DFT results

According to vdW-DF3-opt2, Ga2Al2Te3S3 (space group Cm, no. 8) has a theoretical E_gap of 0.90 eV.

According to r²SCAN, chalcopyrite MgSiSb2 has a maximum zone-centre phonon frequency ω_max of the modelled cell of 337.8 1/cm.

At the GGA-PBEsol level, Li2AlBSe4 (space group I-4) shows a C13 of 41.67 GPa, a C33 of 56.83 GPa, a C44 of 33.36 GPa, a νH of 0.307, a longitudinal wave velocity of the polycrystalline aggregate of 4.449 km s⁻¹ and a transverse wave speed cT in a polycrystalline solid of 2.346 km s⁻¹.

According to r²SCAN, trimagnesium diphosphide (space group P-3m1, no. 164) (remark: without LO-TO splitting) has a highest Γ-point phonon frequency of 347 1/cm.

According to SCAN, Zr2WTiSi4 (space group Pm, no. 6) (remark: doubtful: it includes the strain energy of another functional's geometry) has a formation energy of -0.58 eV per atom.

At the GGA-PBEsol level, Au2AgZn (space group P4/mmm, no. 123) shows a C13 of 140.9 GPa, a C33 of 152.2 GPa, a C44 of 57.01 GPa, a νH of 0.418, a longitudinal wave velocity of the polycrystalline aggregate of 3.476 km s⁻¹ and a transverse wave speed cT in a polycrystalline solid of 1.307 km s⁻¹.

At the GGA-PBEsol level, K2Na2GeO4 (space group C2/m, no. 12) (remark: doubtful) shows a harmonic average of the effective mass of holes over crystal directions of 1.017 m_0.

According to LDA, aluminium antimonate (space group P2_1/c, no. 14) has a theoretical E_gap of 1.91 eV.

At the r²SCAN level, TiPdAl (space group P6_3/mmc, no. 194) (+1% biaxial strain parallel to (0001)) shows a mean atomic volume of 15.4 Å^3/atom.

At the r²SCAN level, L12 TiRh3 (remark: without LO-TO splitting) shows a highest Γ-point phonon frequency of 221 1/cm.

At the HSE level, CaMgAu2Sn (space group I-4m2, no. 119) shows a mean atomic volume of 23.3 Å^3/atom.

At the r²SCAN level, Fe2CoMn3 (space group P2/m) (remark: not the ground state; doubtful) shows a mean atomic volume of 10.1 Å^3/atom.

At the r²SCAN level, Sc4SiSe3 (space group I4/mmm) (+2% uniaxial strain along [100]) shows a unit cell dimension c of 10.98 Å, a volumetric mass density of 4.454 g/cc, an average nearest-neighbor distance of 2.678 Å, a shortest Si–X distance (X in the first shell) of 2.611 Å, a longest Si–neighbour distance in the first coordination sphere of 2.779 Å and a mean transverse normal strain of -0.280 %.

At the r²SCAN level, NbRuGe (space group P-6m2) shows an electrical resistivity at 300 K of 29.4 μΩ·cm.

According to GGA-PBEsol, Ba2NCl (space group R-3m, no. 166) has a C33 of 83.23 GPa, a C44 of 23.66 GPa, a νH of 0.308, a longitudinal wave velocity of the polycrystalline aggregate of 3.811 km s⁻¹, a transverse wave speed cT in a polycrystalline solid of 2.007 km s⁻¹ and a Debye temperature derived from elastic moduli of 223.4 K.

At the HSE level, SnGe4S2Se3 (space group R3m, no. 160) shows a mean atomic volume of 23.3 Å^3/atom.

At the r²SCAN level, Ba2HFI2 (space group P-4m2, no. 115) shows a total (electronic + ionic) dielectric constant of 9.3.

According to r²SCAN, MnAlSi (space group I4mm, no. 107) (remark: doubtful) has a me* of 1.03 m_0.

At the HSE12s level, InSi2 (space group R-3m, no. 166) shows a theoretical E_gap of 0.00 eV.

According to BLYP, Mo3W5 (space group Cmmm, no. 65) has a near-Fermi-level density of states (DOS, window half-width ≈ 0.2 eV) of 0.482 states/eV per atom.

At the MACE-MPA-0 (machine-learned potential) level, Pt4SSe7 (space group P3m1) (remark: doubtful: it includes the strain energy of another functional's geometry) shows a formation energy of -0.36 eV per atom.

At the HSE06+D3(BJ) level, Ti2TaS5Se (space group P3m1, no. 156) (under 6 GPa) shows a mean atomic volume of 16.7 Å^3/atom.

At the GGA-PBEsol level, LiMgPtBi (space group F-43m, no. 216) shows a mean atomic volume of 18.2 Å^3/atom.

According to PET-MAD-S 1.6 (machine-learned potential), MgHg3SeTe3 (space group R3m) (remark: without LO-TO splitting) has a highest Γ-point phonon frequency of 262 1/cm.